Computed values

Crystal, Space group, Case, Method, Remark, Result
Se at the Σ9 (221)[1-10] symmetric tilt grain boundary in fcc Cu, -, one solute atom per 0.77 nm², RPBE, the same calculation in r2SCAN missed its lab check, segregation energy from a substitutional site in bulk Cu (negative if bound) (most stable site) -0.49 eV
"monoclinic (P21/c) ZrO2 with Ga on 3.12% of the cation sites, Sc on 3.12% of the cation sites and compensating vacancies on 1.56% of the O sites", -, "stress-free, one quasi-random Zr30GaScO63 cell", DFT-HSE06, not checked against measurements, mean optical permittivity 4.47
Pt on N's site in free-standing monolayer h-BN, -, -, rev-vdW-DF2, depends on the cell's size; not checked against measurements, formation energy when neutral (from fcc Pt and N2 gas) 6.35 eV
a-InGaZnO4 cooled at a rate of 3 × 10¹² K/s, -, "Ga atom (bonded to 4 O; 3.86 Å from the defect) at an O vacancy (charge 0; the missing O was bonded to 2 In and 1 Zn; nearest metals Zn at 1.6 Å, In at 1.9 Å, In at 1.9 Å, Ga at 3.3 Å and Zn at 3.6 Å)", DFT-r2SCAN, such values missed their lab check; a learned potential made the glass, quadrupole coupling C_Q of ⁷¹Ga 11.8 MHz; field-gradient asymmetry η 0.67
gaseous CF3C, -, -, ωB97M-V//ωB97X-D3(BJ), not checked against measurements, adiabatic ionization energy (the cation is rearranged) 8.37 eV
isolated neutral Mo–Sb atom pair, -, "lowest-energy state found, classical scattering from the repulsive branch, as a function of c.m. collision energy", scalar-relativistic ωB97M-V, not checked against measurements, momentum-transfer cross section (at 100 eV) 5.47 Å²; momentum-transfer cross section (at 300 eV) 3.42 Å²; momentum-transfer cross section (at 1000 eV) 1.89 Å²; momentum-transfer cross section (at 3000 eV) 1.03 Å²
amorphous gallium-zinc oxide (1:5 Ga:Zn), -, "Zn atom (neighbours O at 1.89, 1.91 and 1.92 Å; H at 1.83 Å; nearest metal Zn at 2.69 Å; 1.83 Å from the defect) at interstitial H (charge 0; as H on metal; nearest metals Zn at 1.8 Å, Zn at 1.8 Å, Zn at 2.6 Å, Zn at 2.7 Å and Zn at 3.1 Å)", HSE06 on r2SCAN geometries, a learned potential made the glass; the structure isn't a minimum in HSE06; this form is never the stable one in HSE06, net s spin on the atom (in its PAW sphere) -0.009 electrons; net p spin on the atom (in its PAW sphere) 0.011 electrons; net d spin on the atom (in its PAW sphere) 0.040 electrons
beta-Si3N4, -, "substitutional Cd impurity at the Si site, lowest-energy configuration for each charge state", DFT-HSE06, the spin is unsure; the supercell may bias an open shell's anisotropy; not checked against measurements, "slope of the formation energy with tensile biaxial strain in the (001) plane (charge 0) -385 meV/%; slope of the formation energy with tensile strain under uniaxial stress along [100] (charge 0, minimum over orientations) -200 meV/%; slope of the formation energy with tensile strain under uniaxial stress along [100] (charge 0, maximum over orientations) -30 meV/%"
the reaction Ti(CH3CH(CH3)O)2N* + H* → Ti(CH3CH(CH3)O)N* + CH3CH(CH3)OH* on N/Ti-terminated TiN(100), -, -, harmonic transition-state theory on rev-vdW-DF2, "this method missed its lab check on barriers; the saddle is only one stage's, and another may be higher; a lower minimum than the products' lies just after the saddle; DFT didn't follow the whole path", "log10 of the backward rate constant in s⁻¹ (300 °C, per site at unit coverages) 10.8"
gaseous MgBr(NH2)⁺, -, "doublet, cation of: amidobromomagnesium", ωB97X-D3(BJ), -, Hirshfeld charge on the Mg atom 0.86 e; Hirshfeld charge on the Br atom -0.22 e; Hirshfeld charge on the amido ligand 0.36 e; Hirshfeld spin population on the Mg atom 0.04; Hirshfeld spin population on the Br atom 0.00; Hirshfeld spin population on the amido ligand 0.96
the reactant complex of the gas-phase protolysis NiCp2 + N2H4 → Ni(NH2NH)Cp + CpH, -, triplet, ωB97X-D3(BJ), -, H-C distance (bond that the reaction forms) 2.74 Å; H-C Mayer bond order (bond that the reaction forms) 0.00
gas-phase oxidative addition MoCp(CO)(NO) + SiH2Cl2 → Mo(SiH2Cl)CpCl(CO)(NO), -, -, ωB97M-V//ωB97X-D3(BJ) (ωB97X-V for some structures), -, Eckart tunneling factor at the highest transition state (100 °C) 1; Eckart tunneling factor at the highest transition state (200 °C) 1; Eckart tunneling factor at the highest transition state (300 °C) 1; Eckart tunneling factor at the highest transition state (400 °C) 1
rhombohedral Sb2Te3, R-3m, interstitial O, r2SCAN+rVV10 with HSE06 band edges, "an unsure finite-size correction; a lower state may be missing; spin-orbit coupling matters here, and is left out; this method missed its lab check", transition level above valence band (0/-2) 0.04 eV; transition level below conduction band (0/-2) 0.39 eV
fluorine-on-oxygen substitutional defect in amorphous indium-gallium-zinc oxide (In:Ga:Zn molar ratio of 3:1:2), -, "site-averaged, E_F at the CBM, relative to ½F2 and ½O2", DFT-r2SCAN, "a learned potential made the glass; not checked against measurements; some sites trap no further electrons; some of its traps are shallow in r2SCAN, and may ionise in a larger cell", formation energy (charge -1) 0.78 eV
"slab model of the orthorhombic Pbcn ZrO2 (101) surface (free-standing, 8 cation layers)", -, "indexed with a = 5.0 Å, b = 5.6 Å, c = 5.2 Å, coverage of 2 H2O per 41 Å² on each surface", r2SCAN+rVV10, the same calculation in HSE06 missed its lab check; the Pbcn crystal isn't quite a minimum; it may have no barrier to the lower form; sensitive to the arrangement of H; only metastable; the k-mesh can miss a band edge, "ionisation energy (from the bulk band edge, mean of both faces) 7.01 eV"
Si(110) with adsorbed H covering the rest of the surface, -, "band of the symmetric B-H stretch of BH2 bonded to Si (one mode per cell) at the reacting site after the step BH3(g) → BH2* + H* (at two bonded surface atoms (bare Si and bare Si)), cell covering 1.3 square nanometres", r2SCAN+rVV10, the product may have lower forms, mean length of the stretching bonds 1.194 Å; Cartesian force constant between the bond's two atoms (along the bond) 22.1 eV/Å²
bare Mo(110), -, "reaction Hf(NMe2)4 → C8H23HfN4* + H* (by C-H scission; Hf(NMe2)4 = tetrakis(dimethylamido)hafnium) at a full inhibitor layer of trimethoxy(propyl)silane (bound by Si(nPr)(OMe)3 → SiC5H13O2* + CH2O* + ½ H2; 2.0 per nm²), less one molecule per cell,, 1.54 nm² cell, gas at 10 Pa", transition-state theory on optB88-vdW//r2SCAN+rVV10, not checked against measurements; with estimated vibrations, Arrhenius activation energy of the reaction from the adsorbed state (250 °C) 0.37 eV; log10 of the rate constant of the reaction from the adsorbed state in s⁻¹ (250 °C) 9.6; log10 of the reverse rate constant in s⁻¹ (250 °C) 2.6; log10 of the reaction probability per collision (250 °C) -4.0
gaseous SbHF⁺, -, "singlet, cation of: fluorohydridoantimony", ωB97X-D3(BJ), -, Hirshfeld charge on the Sb atom 1.12 e; Hirshfeld charge on the H atom 0.02 e; Hirshfeld charge on the F atom -0.14 e
[Co(C6H4N3)(H2O)5]2+ cation in aqueous media, -, "octahedral, quintet, ligand bound by 1 ring N; ligand, in any protonation state: benzotriazole", ωB97M-V/SMD//B3LYP-D4 with 12 explicit outer waters, "a ligand is largely a radical, so the oxidation state is only formal; a species' energy may be somewhat high, as it was relaxed in another filling of its open shell", total intrinsic atomic orbital charge on the outer waters 0.41 e
HN(CH3)2* → N(CH3)2* + H* on Al/Co-terminated CoAl(110), -, -, rev-vdW-DF2, this method missed its lab check, activation barrier from the adsorbed reactant 0.95 eV; energy of the transition state relative to the gas-phase reactant -0.14 eV
tetragonal GeSi3, "P-4m2, #115", "substitutional Hf impurity at the Si site, ordered alloy, Wyckoff position 2g with 2 Si and 2 Ge neighbors at an average distance of 2.38 Å", DD-RSH-CAM, -, "distance from the Hf atom to its nearest neighbour, Si (charge +2) 2.57 Å; displacement of the Hf atom from the lattice site (charge +2) 1.70 Å; distance from the Hf atom to its nearest neighbour, Si (charge 0) 2.61 Å; displacement of the Hf atom from the lattice site (charge 0) 0.02 Å"
•Ga≡As3 defect near the Al2O3/In0.5Ga0.5As(110) interface, -, "1.1 Å into the In0.5Ga0.5As from interface 1, its upper (110) face against Al2O3", DFT-HSE06, one site in one model; one charge is only metastable; a charge may be bound only by the small cell; this method failed its lab check on Si and SiC, transition level above valence band of In0.5Ga0.5As (+1/-1) 0.93 eV; transition level below conduction band of In0.5Ga0.5As (+1/-1) -0.41 eV; transition level above valence band of amorphous Al2O3 (+1/-1) 5.02 eV; transition level below conduction band of amorphous Al2O3 (+1/-1) 0.41 eV; transition level above valence band of In0.5Ga0.5As (0/-1) 0.83 eV; transition level below conduction band of In0.5Ga0.5As (0/-1) -0.31 eV
H interstitial in 2:1:1 (In:Ga:Zn) amorphous In-Ga-Zn oxide, -, "sample #8, 171 atoms", r2SCAN + transition-state theory, "a learned potential made the glass; the activation energy is too high, to judge by measurements", "log10 of the defect's diffusivity in cm²/s (charge +1, at 100 °C) -21.5; log10 of the defect's diffusivity in cm²/s (charge +1, at 200 °C) -17.3; log10 of the defect's diffusivity in cm²/s (charge +1, at 300 °C) -14.6; log10 of the defect's diffusivity in cm²/s (charge +1, at 400 °C) -12.7"
aqueous cleavage of the Ga-N bond of [Ga(OH)3-NH2]⁻ (a cluster model of GaN in an alkali) by HF with H3O⁺, -, "3 more waters included explicitly, 1 mol dm⁻³ etchant with its components already associated, metal first takes up the new ligand", ωB97M-V/SMD//B3LYP-D4, this method missed its lab check; includes the metal's uptake of water; the metal may hold too few waters, "Gibbs energy of the reactant complex relative to the separated reactants (25 °C) -118.9 kJ/mol; Gibbs energy of the first transition state relative to the separated reactants (Ga-F forms, 25 °C) -108.6 kJ/mol; Gibbs energy of the intermediate relative to the separated reactants (with the bond whole and a new group other than water on the metal, 25 °C) -140.0 kJ/mol; Gibbs energy of the second transition state relative to the separated reactants (Ga-N breaks, 25 °C) -105.0 kJ/mol; Gibbs energy of the product complex relative to the separated reactants (25 °C) -143.2 kJ/mol"